{"compound": "Au2BeGa2", "space_group": "P3m1, #156", "method": "DFT-r2SCAN", "ΔHf [eV/atom]": -0.1}